Calculated properties

rhombohedral AlGaHgO4 (space group #160)
functional: LDA
computed band gap: 0.5 eV

orthorhombic ordered Sc0.5In0.5N (space group #25), biaxially strained by -1.5% in the (001) plane
functional: SCAN
remark: doubtful
directional harmonic mean hole mass ⟨1/mh*⟩⁻¹: 0.713 m_0

rhombohedral TaTiC2 (space group #166), biaxially strained by +3% in the (0001) plane
functional: LAK
density of states N(E) averaged over approximately EF ± 0.2 eV: 0.277 states/eV per atom
average vF: 7.100 10⁵ m/s

cubic SnNF (space group #216)
functional: HSE06
computed Eg (direct): 1.305 eV

rhombohedral BiSb3Te6 (space group #160), uniaxial [1-100] strain of +1%
functional: SevenNet-l3i5+D3(BJ) (machine-learned potential)
strain energy per atom: 0.338 meV per atom
applied uniaxial stress (σ > 0 for tension): 0.337 GPa

rhombohedral BiPFe2O6 (space group #160), NSP calculation
functional: PBE+U
remark: doubtful: it includes the strain energy of another functional's geometry
energy difference E − E(FM start): 2438 meV per Fe atom

CsCl-type CsF
functional: PBEsol
static dielectric constant κ: 19
measured: CsF (Fm-3m): static permittivity 8.108 (300 K)

cubic InTe (space group #225), at 1 GPa
functional: PBE
density of states N(E) averaged over approximately EF ± 0.2 eV: 0.480 states/eV per atom

tetragonal GaPt6Sb (space group #123)
functional: PBE
enthalpy of formation: -0.3 eV atom⁻¹

tetragonal AlYO3 (space group #140)
functional: PBE
enthalpy of formation: -3.2 eV atom⁻¹
measured: AlYO3 (perovskite, Pnma): formation enthalpy -1813.4 kJ/mol (298 K)

GdBi (space group Fm-3m)
functional: LDA
average vF: 7.239 10⁵ m/s
max. atomic spin moment ms: 7.041 μ_B

rhombohedral AgCo (space group #166)
functional: PBE
enthalpy of formation: 0.4 eV atom⁻¹

SnPbO2, freestanding sheet, uniaxial ε = +1.5% along the shortest lattice translation
functional: PBEsol
nearest-neighbor distance averaged over all atoms: 2.249 Å
geometric thickness (center to center of the outermost atoms): 2.383 Å
distance from oxygen to the closest atom in its first coordination shell: 2.230 Å
distance from oxygen to the furthest atom in its first coordination sphere: 2.301 Å
in-plane transverse strain: -1.544 %

orthorhombic VGeSi (space group #43), uniaxial [100] strain of +1.5%
functional: PBEsol
volume per atom: 14 Å³ per atom

SiGe3 (space group P3m1)
functional: MACE-MPA-0 (machine-learned potential)
volume per atom: 23 Å³ per atom

wurtzite CdS (space group P63mc), at 2 GPa
functional: PBE
lowest optical phonon frequency at Γ (imaginary shown as negative): 40.00 cm^-1